Calculated properties

Compound, Space group, Method, Result
NbVMo₆, No. 38, r2SCAN meta-GGA, ρλ along the worst axis 8.68 ×10⁻¹⁶ Ω m²
Zr₆Ga₂B, No. 189, r2SCAN meta-GGA, ρλ along the worst axis 24.2 ×10⁻¹⁶ Ω m²
Zr2Ni2Zn, Immm, r2SCAN meta-GGA, ρλ along the worst axis 17.5 ×10⁻¹⁶ Ω m²
Sr₂Pd₄Sn₃Si, No. 115, r2SCAN meta-GGA, ρλ along the worst axis 37.5 ×10⁻¹⁶ Ω m²
Mg8NiCu2, C2/m, r2SCAN meta-GGA, ρλ along the worst axis 15.0 ×10⁻¹⁶ Ω m²
La4RuAl, C2/c, r2SCAN meta-GGA, ρλ along the worst axis 33.2 ×10⁻¹⁶ Ω m²; transport spin polarization -2 %
ordered TiSb₀.₅P₀.₅, No. 160, r2SCAN meta-GGA, ρλ along the worst axis 113 ×10⁻¹⁶ Ω m²
In₆SnBi, No. 123, r2SCAN meta-GGA, ρλ along the worst axis 10.1 ×10⁻¹⁶ Ω m²
YIn₂Al, No. 123, r2SCAN meta-GGA, ρλ along the worst axis 13.3 ×10⁻¹⁶ Ω m²
Pt₈In₂As, No. 123, r2SCAN meta-GGA, ρλ along the worst axis 24.0 ×10⁻¹⁶ Ω m²
ScPt₉In₂, No. 123, r2SCAN meta-GGA, ρλ along the worst axis 15.8 ×10⁻¹⁶ Ω m²
Pt2SnBi, Pmmn, r2SCAN meta-GGA, ρλ along the worst axis 16.2 ×10⁻¹⁶ Ω m²
MnPtAl, No. 194, r2SCAN meta-GGA, ρλ along the worst axis 11.8 ×10⁻¹⁶ Ω m²; transport spin polarization 34 %
Y₄IrAl₃, No. 25, r2SCAN meta-GGA, ρλ along the worst axis 71.7 ×10⁻¹⁶ Ω m²; transport spin polarization 4 %
YCoSi₃, No. 65, r2SCAN meta-GGA, ρλ along the worst axis 24.3 ×10⁻¹⁶ Ω m²
Rh₂FeSi, No. 139, r2SCAN meta-GGA, ρλ along the worst axis 20.0 ×10⁻¹⁶ Ω m²; transport spin polarization 62 %